With LDA, we obtain for a sheet of SiSe2 [P-4m2] (2 layers) an electron affinity of 3.66 eV.

Calculations on the (11-20) surface of Ga3B2P3Sb2 [R3m] (5.6 Å film) with LDA yield an electron affinity of 4.80 eV.

Calculations on the (11-20) surface of MgZn3Se3Te [R3m] (10.3 Å film) with LDA yield an electron affinity of 3.99 eV.

Calculations on a monoclinic CaZnP(110) slab [#12] (7.4 Å film) with r2SCAN yield an electron affinity of 3.79 eV.

Calculations on a sheet of monoclinic AsP3 [#6] (1 layer) with SCAN+rVV10 (remark: doubtful) yield an electron affinity of 3.96 eV.

Calculations on a trigonal CdZn2STe2(11-20) slab [#156] (4.2 Å film) with PBEsol+D3(BJ) yield an electron affinity of 3.10 eV.

With PBEsol, we obtain for the (11-20) surface of WAlN2 [P3m1] (4.5 Å film) an electron affinity of 3.55 eV.

Calculations on an orthorhombic Cd2HgSeTe2(010) slab [#36] (3.9 Å film) with HSE06 yield an electron affinity of 3.60 eV.